{"compound": "tetragonal SrMg3La2", "space_group": "P4/mmm", "system": "(110) facet, 5.6 Å thick layer", "method": "DFT (r2SCAN)", "vacuum work function [eV]": 3.14}
{"compound": "orthorhombic ordered W0.5Mo0.5S1.5Se0.5", "space_group": "Pmc21", "system": "2D form, 3-layer", "method": "HSE06+D3", "energy of cleavage [J m⁻²]": 0.39}
{"compound": "tetragonal CoCuSn4", "space_group": "P4/mmm", "system": "(101) facet, 14.4 Å thick layer", "method": "DFT-PBEsol", "surface formation energy [J m⁻²]": 0.68}
{"compound": "orthorhombic HfO2", "space_group": "Pbcn", "expt.": "HfO2 (phase not stated): refractive index 2.08 (at 600 nm, 298 K)", "method": "DD-r2SCANH", "optical absorption threshold at 10 per micron [eV]": 7.792, "optical reflectivity at a wavelength of 589 nm [%]": 10.52, "refractive index at a wavelength of 589 nm": 1.960, "imaginary part of the refractive index at 589 nm": 0.000, "refractive index at a wavelength of 193 nm": 2.300, "imaginary part of the refractive index at 193 nm": 0.000}
{"compound": "La3Au2Si4", "space_group": "C2/m", "system": "(110) surface, 7.9 Å film", "method": "DFT (LDA)", "vacuum work function [eV]": 3.57}
{"compound": "RuSnSe", "system": "(010)-oriented film, ca. 9 Å thick, in the ordered crystal's own setting, outermost Se sites occupied by S", "method": "DFT (LDA)", "vacuum work function [eV]": 4.52}
{"compound": "In2Al2PSb3", "space_group": "Cm", "system": "(010) surface, 8.7 Å film", "method": "DFT (r2SCAN)", "E_vac − E_VBM [eV]": 5.16}
{"compound": "rhombohedral Li4CuBr5", "space_group": "R3m", "system": "substitutional Cl on the Br site (Cl_{Br}) (site 3 of 5), 1 in every 15 substituted", "method": "DFT (r2SCAN)", "energy of substitution [eV]": -0.24}
{"compound": "Cu3AlS4", "space_group": "I-42m", "system": "neutral Cu vacancy (site 2 of 2), 40-atom cell", "method": "DFT (LDA)", "near-Fermi-level density of states (DOS, window half-width ≈ 0.4 eV) [states/eV per atom]": 0.647}
{"compound": "A15 Mo3Ir", "system": "substitutional Pd on the Ir site (Pd_{Ir}), 1 in every 8 substituted", "method": "DFT-PBEsol", "energy of substitution [eV]": 0.68}
{"compound": "rhombohedral Hf2CSe", "space_group": "R3m", "method": "hybrid DFT (HSE06)", "calculated bandgap [eV]": 0.00}
{"compound": "cubic Ti2MoPd", "space_group": "Fm-3m", "system": "neutral Pd-on-Ti antisite defect (Pd_{Ti}), 32-atom supercell, referenced to the pure elements", "method": "DFT (r2SCAN)", "E_f [eV]": 1.28}
{"compound": "MgAgInSe3", "space_group": "Cm", "method": "PET-OMat-S+D3(BJ) (machine-learned potential)", "G_H [GPa]": 11.42, "Young's modulus (Voigt–Reuss–Hill average) [GPa]": 31.83, "Poisson's ratio (Hill)": 0.393, "polycrystalline longitudinal elastic wave velocity v_l [km/s]": 3.622, "polycrystalline transverse sound velocity [km/s]": 1.521, "elastic Debye temperature θ_D [K]": 170.5}
{"compound": "rhombohedral Ba6IrPt", "space_group": "R-3", "method": "optB88-vdW", "near-Fermi-level density of states (DOS, window half-width ≈ 0.2 eV) [states/eV per atom]": 0.885}
{"compound": "SrMgC4", "space_group": "C2/m", "method": "PET-OMat-S (machine-learned potential)", "formation energy from the elements [eV atom⁻¹]": 0.15}
{"compound": "orthorhombic Co4Ni", "space_group": "Immm", "system": "(001) facet, 6.1 Å thick layer", "method": "DFT (r2SCAN)", "remark": "doubtful: it includes the strain energy of another functional's geometry", "surface formation energy [J m⁻²]": 2.66}